Computed values

At the r2SCAN level, orthorhombic CoVZr in Amm2 shows a net magnetization of 0.0 μB per atom.
According to r2SCAN, chalcopyrite AgInTe₂ has a net magnetization of 0.0 μB per atom.
At the r2SCAN level, orthorhombic B₂HfNb in Amm2 shows a net magnetization of 0.0 μB per atom.
At the r²SCAN+rVV10 level, orthorhombic Ba₂Ga₃Ge in Pmm2 shows a net magnetization of 0.0 μB per atom.
According to r2SCAN, cubic As₄C₃ in P-43m has a net magnetization of 0.0 μB per atom.
According to r²SCAN+U, monoclinic Cu₁₆O₃₂RhY₇ in C2 has a net magnetization of 0.1 μB per atom.
At the r2SCAN level, tetragonal GaMgPd₁₄ in P4/mmm shows a net magnetization of 0.0 μB per atom.
According to r²SCAN+rVV10, orthorhombic Ga₂GeN₄Zn in Pmn2₁ has a net magnetization of 0.0 μB per atom.
According to HSE06, Cd4ZnS5 in R3m has a net magnetization of 0.0 μB per atom.
At the r2SCAN level, cubic B₆Sr in Pm-3m shows a net magnetization of 0.0 μB per atom.
At the r2SCAN level, monoclinic As₂HoRh₃ in C2/m (remark: 4f moments left out) shows a net magnetization of 0.0 μB per atom.
According to r²SCAN+rVV10, orthorhombic BrSTi in Pmmn has a net magnetization of 0.0 μB per atom.
According to r2SCAN, ZrTe5 in Cmcm has a net magnetization of 0.0 μB per atom.
At the r2SCAN level, tetragonal Ca₂F₇Rb₃ in P4₂/mnm shows a net magnetization of 0.0 μB per atom.
According to r2SCAN, CsCl-type AgLi has a net magnetization of 0.0 μB per atom.
According to HSE06, tetragonal BaN₂Ti in P4/nmm has a net magnetization of 0.0 μB per atom.